Calculated properties

According to r2SCAN+rVV10 on rev-vdW-DF2 geometries, an ordered monolayer of the carboxylic acid C3H6O2 (R-COOH → RCOO* + ½ H2, R = ethyl) on clean molybdenum (110) surface (4.09 molecules per nm², 2 per cell) (remark: this kind of calculation missed its lab check; such changes were mostly too negative; a carboxylate has bent over, and binds through its carbon too) has a change in work function on coating of -0.94 eV.
At the r2SCAN+rVV10 on rev-vdW-DF2 geometries level, an ordered monolayer of the alcohol C18H38O (R-OH → RO* + ½ H2, R = octadecyl) on clean ruthenium (0001) surface (4.54 molecules per nm², 2 per cell) (remark: this kind of calculation missed its lab check; such changes were mostly too negative) shows a change in work function on coating of -1.81 eV.
At the r2SCAN+rVV10 on rev-vdW-DF2 geometries level, an ordered monolayer of the thiol C18H38S (R-SH → RS* + ½ H2, R = octadecyl) on clean copper (111) surface (4.55 molecules per nm², 1 per cell) (remark: this kind of calculation missed its lab check; without the metal adatoms that real thiolates bind; such changes were mostly too negative) shows a change in work function on coating of -1.12 eV.
At the BEEF-vdW on rev-vdW-DF2 geometries level, an ordered monolayer of the phosphonic acid C6H6F9O3P (R-PO(OH)2 → RPO3H* + H*, R = 1H,1H,2H,2H-perfluorohexyl, H* on a surface anion) on clean alpha-Al2O3 (0001) (2.56 molecules per nm², 1 per cell) (remark: this kind of calculation missed its lab check; such changes were mostly too negative; protons moved, so the layer isn't quite the equation's product; includes a rearrangement of the surface) shows a change in work function on coating (the step in the vacuum level, with no band bending) of 0.57 eV.
According to rev-vdW-DF2, an ordered monolayer of the aminosilane C15H35NSi (O-H* + R-SiMe2(NMe2) → O-SiMe2R* + HNMe2, R = undecyl) on hydroxylated α-cristobalite SiO2(101) with 4.9 OH/nm² as single silanols (2.45 molecules per nm², 2 per cell) (remark: this kind of calculation missed its lab check; such changes were mostly too negative) has a change in work function on coating (the step in the vacuum level, with no band bending) of -0.74 eV.
According to r2SCAN+rVV10 on rev-vdW-DF2 geometries, an ordered monolayer of the alkyne C12H5F17 (R-C≡CH → RCC* + ½ H2, R = 1H,1H,2H,2H-perfluorodecyl) on clean tungsten (110) surface (3.54 molecules per nm², 1 per cell) (remark: this kind of calculation missed its lab check; such changes were mostly too negative) has a change in work function on coating of 0.47 eV.
According to BEEF-vdW on rev-vdW-DF2 geometries, an ordered monolayer of the phosphonic acid C4H11O3P (R-PO(OH)2 → RPO3H* + H*, R = butyl, H* on a surface anion) on bare Cu2O(111) (4.84 molecules per nm², 3 per cell) (remark: this kind of calculation missed its lab check; such changes were mostly too negative; a non-stoichiometric surface may be more stable; not every molecule is bonded to the surface; protons moved, so the layer isn't quite the equation's product; includes a rearrangement of the surface) has a change in work function on coating (the step in the vacuum level, with no band bending) of -1.16 eV.
At the optB88-vdW on rev-vdW-DF2 geometries level, an ordered monolayer of the phosphonic acid C12H27O3P (R-PO(OH)2 → RPO3H* + H*, R = dodecyl, H* on a surface anion) on TiO2(101) (anatase, clean surface) (3.45 molecules per nm², 2 per cell) (remark: this kind of calculation missed its lab check; such changes were mostly too negative) shows a change in work function on coating (the step in the vacuum level, with no band bending) of -1.34 eV.
According to r2SCAN+rVV10 on rev-vdW-DF2 geometries, an ordered monolayer of the amine C6H7N (R-NH2 → RNH2*, R = phenyl) on unmodified TiN (100) surface (3.74 molecules per nm², 1 per cell) (remark: this kind of calculation missed its lab check; such changes were mostly too negative) has a change in work function on coating of -0.96 eV.
According to rev-vdW-DF2, an ordered monolayer of the thiol C12H10S (R-SH → RS* + H*, R = biphenyl-4-yl, H* on a surface anion) on clean monoclinic HfO2(-111) (2.29 molecules per nm², 1 per cell) (remark: this kind of calculation missed its lab check; such changes were mostly too negative) has a change in work function on coating (the step in the vacuum level, with no band bending) of -0.67 eV.
At the BEEF-vdW on rev-vdW-DF2 geometries level, an ordered monolayer of the carboxylic acid C13H26O2 (R-COOH → RCOO* + ½ H2, R = dodecyl) on clean gold (111) surface (5.49 molecules per nm², 2 per cell) (remark: this kind of calculation missed its lab check; such changes were mostly too negative; without the herringbone reconstruction) shows a change in work function on coating of -0.75 eV.
According to BEEF-vdW on rev-vdW-DF2 geometries, an ordered monolayer of the phosphonic acid C12H27O3P (R-PO(OH)2 → RPO3* + H2, R = dodecyl) on clean tantalum (110) surface (5.21 molecules per nm², 2 per cell) (remark: this kind of calculation missed its lab check; such changes were mostly too negative) has a change in work function on coating of -2.85 eV.
At the r2SCAN+rVV10 on rev-vdW-DF2 geometries level, an ordered monolayer of the phosphonic acid C2H7O3P (R-PO(OH)2 → RPO3H* + ½ H2, R = ethyl) on clean cobalt (0001) surface (3.81 molecules per nm², 1 per cell) (remark: this kind of calculation missed its lab check; such changes were mostly too negative) shows a change in work function on coating of -1.65 eV.